Q: What does PBEsol on r²SCAN geometries give for substitutional Li on the Ta site in amorphous Ru37Ta37N26 (mean over sites) (remark: not checked against measurements; a learned potential made the glass; other atoms move most in some hops; some hops end in hardly any well; only 2 sites gave a value; sites were chosen for an easy hop of the host's atom)?
A: The barrier to hop into a neighbouring Ta vacancy is 0.22 eV and the activation energy of the vacancy hop relative to Ta's own (barrier difference less binding) is -1.23 eV.

Q: What does DFT (r2SCAN) give for the Cu_Ta defect in LiNbO3-type LiTaO3 (remark: this charge state isn't settled)?
A: The Bader charge of the Cu atom (defect charge +4) is 1.45 e.